First-principles data

formula  case  functional  ground-state Bader charge of Y [e]  Y Bader charge variation ΔQ with respect to the perfect lattice [e]
C-type yttria  Ge_Y–V_O center, charge +1, on the Y site with 6 O at 2.25 to 2.33 Å, atom: Y with 5 O at 2.19 to 2.28 Å, 2.4 Å from the defect  r2SCAN  2.14  -0.06